DFT results

optB88-vdW gives Ta substituting for Hf in Hf2GaN (R-3m) (1 in 14) (remark: doubtful: it includes the strain energy of another functional's geometry) a ΔE_sub of 1.19 eV.